Calculated properties

r2SCAN gives tetragonal Ca4Nd2Sn2CO [#123] (remark: 4f moments left out) a net spin moment of 0.0 μB per atom.